Computed values

(21-31) twin in hcp Ru doped with Cl at the boundary (solute replacing Ru at the GB plane, 0.93 nm² of boundary per solute atom) was studied in DFT (r2SCAN) (remark: this method missed its lab check), where its segregation energy from a substitutional site in bulk Ru (negative if bound) equals -1.74 eV. Cr at the Ru(0001)/O-terminated α-quartz SiO2(0001) coincidence interface (substituting for Ru 0.7 Å from the interface plane, one solute atom per 0.82 nm², matched at 13:4 surface cells, rotated by 13.9°, SiO2 strained by -0.9% and -0.9%) was studied in DFT (r2SCAN) (remark: not checked against measurements; an idealized interface, with no sites tried inside the SiO2), where its segregation energy from a substitutional site in bulk Ru (negative if bound) equals -1.35 eV. Within DFT (r2SCAN), interfacial Cr in the Ru(0001)/N-TiN(111) coincidence interface (N-terminated TiN) (substituting at the most open Ru lattice site, areal density one solute per 1.01 nm², 16:13 cell matching, rotation angle 13.9°, TiN in-plane strains of 0.3% and 0.3%) (remark: not checked against measurements; an idealized interface, with no sites tried inside the TiN) is found to have a segregation energy from a substitutional site in bulk Ru (negative if bound) of -0.12 eV. Within DFT (r2SCAN), Cl at the coincidence interface of Ru(0001) with β-Si3N4(0001) (substituting for Ru 1.0 Å from the interface plane, one solute atom per 1.58 nm², matched at 25:3 surface cells, rotated by 30°, Si3N4 strained by 2.6% and 2.6%) (remark: not checked against measurements; an idealized interface, with no sites tried inside the Si3N4) is found to have a segregation energy from a substitutional site in bulk Ru (negative if bound) of -2.75 eV.